[DFT-HSE06] monoclinic HfO2, V_Hf-V_O complex, charge -1, spin 1/2, on the O site with 3 Hf at a mean 2.08 Å, about C1 symmetry, nucleus: O with 2 Hf at 1.93 to 1.98 Å, 2.79 Å from the atom with the most spin (remark: this charge is never the stable one): smallest-magnitude principal value of the ¹⁷O hyperfine tensor = -4.10 MHz, principal component of A(¹⁷O) with the second-largest magnitude = -4.31 MHz, ¹⁷O A-tensor eigenvalue of largest magnitude = -20.9 MHz, core-polarization contribution to the ¹⁷O isotropic hyperfine coupling constant = 4.42 MHz
[DFT-HSE06] α-quartz SiO2 (#154), H_i-O_i complex, charge 0, spin 1/2, about C1 symmetry, nucleus: O with 2 Si at 1.60 to 1.61 Å, 2.32 Å from the atom with the most spin: smallest-magnitude principal value of the ¹⁷O hyperfine tensor = -20.1 MHz, principal component of A(¹⁷O) with the second-largest magnitude = -20.3 MHz, ¹⁷O A-tensor eigenvalue of largest magnitude = -54.2 MHz, core-polarization contribution to the ¹⁷O isotropic hyperfine coupling constant = 8.68 MHz
[DFT-HSE06] theta-Al2O3 (#12), V_Al-V_O complex, charge +1, spin 1, on the Al site with 4 O at a mean 1.77 Å and the O site with 3 Al at a mean 1.83 Å, about C1 symmetry, nucleus: O with 4 Al at 1.80 to 2.03 Å, 2.63 Å from the atom with the most spin: smallest-magnitude principal value of the ¹⁷O hyperfine tensor = -0.61 MHz, principal component of A(¹⁷O) with the second-largest magnitude = -0.63 MHz, ¹⁷O A-tensor eigenvalue of largest magnitude = -8.84 MHz, core-polarization contribution to the ¹⁷O isotropic hyperfine coupling constant = 2.08 MHz